| Crystal | System | Functional | Result |
|---|---|---|---|
| the transition state of the gas-phase ligand exchange W(CH3)F5 + Al(CH3)3 → W(CH3)2F4 + Al(CH3)2F | singlet path, step 2 of 2 | ωB97X-V | distance between the W and F atoms whose bond is broken in the reaction 2.74 Å; Mayer bond index of the W-F bond that the reaction cleaves 0.11; distance between the Al and C atoms whose bond is broken in the reaction 2.82 Å; Mayer bond index of the Al-C bond that the reaction cleaves 0.13; separation of the tungsten and carbon atoms between which the reaction forms a bond 2.16 Å; bond order (Mayer) of the W–C bond formed on going from reactants to products 1.00 |
| bimolecular gas-phase exchange WOF4 + SiCl(CH3)3 → WOClF3 + SiF(CH3)3 | - | ωB97X-D3(BJ) | bond length r(W–F) (reactant 1, reacting bond) 1.85 Å; Mayer bond order of the first reactant's reacting tungsten–fluorine bond 1.02; Hirshfeld charge of W in the first reactant 1.01 e; length of the reacting Si–Cl bond in the second reactant 2.08 Å; Mayer's bond order for the reacting silicon-chlorine bond in the second-listed reactant 1.09; Hirshfeld charge on Si in the second reactant 0.39 e |
| initial complex of WH2F4 with AlH3 on the gas-phase ligand-exchange pathway to WH3F3 + AlH2F | multiplicity: singlet | ωB97X-D3(BJ) | distance between the W and F atoms whose bond is broken in the reaction 1.84 Å; Mayer bond index of the W-F bond that the reaction cleaves 1.07; distance between the Al and H atoms whose bond is broken in the reaction 1.73 Å; Mayer bond index of the Al-H bond that the reaction cleaves 0.41; separation of the tungsten and hydrogen atoms between which the reaction forms a bond 1.83 Å; bond order (Mayer) of the W–H bond formed on going from reactants to products 0.51 |
| product complex in the WO(SiCl3)F3 + HF silylation channel of the gas-phase WOF4 + SiHCl3 reaction | multiplicity: singlet | ωB97X-D3(BJ) | distance between the W and F atoms whose bond is broken in the reaction 2.43 Å; Mayer bond index of the W-F bond that the reaction cleaves 0.21; distance between the H and Si atoms whose bond is broken in the reaction 2.82 Å; Mayer bond index of the H-Si bond that the reaction cleaves 0.00; separation of the tungsten and silicon atoms between which the reaction forms a bond 2.60 Å; bond order (Mayer) of the W–Si bond formed on going from reactants to products 0.83 |